rhombohedral Pd6CoPt in R-3m, no. 166 by EAM (force field) -> volume 14.7 Å³/atom
tetragonal manganese nickel nitride in P4/mmm, no. 123 by PET-OMat-S (machine-learned potential) (remark: without LO-TO splitting) -> highest zone-center phonon frequency 586 cm-1
fully lithiated graphite (LiC6), ε_biax = -3% in the (0001) plane by DFT (PBEsol) -> volume 7.9 Å³/atom
BaPbZr2O6 in Pmm2 by DFT (LDA) (remark: doubtful) -> hole mass (harmonic mean over directions) 1.721 m_e
tetragonal NbZrCN in P4mm, no. 99, -1.5% [001] uniaxial strain by DFT (PBE) -> lattice constant a 3.227 Å, lattice constant c 17.90 Å, density 7.486 g/cm³, mean distance to the nearest neighbour 2.221 Å, shortest distance from Nb to its first shell of neighbours 2.182 Å, longest distance from Nb to its first shell of neighbours 2.283 Å
SnSSe, freestanding sheet by PET-OMat-S+D3(BJ) (machine-learned potential) -> formation energy -0.36 eV/atom
tetragonal SnTaBa2O6 in P4/mmm, no. 123 by SevenNet-l3i5 (machine-learned potential) -> bulk modulus 111 GPa
Ga2Bi2As3Br3, freestanding sheet, at the lattice parameters of Bi2In2As3Br3 by rVV10 (remark: doubtful) -> electron affinity 5.27 eV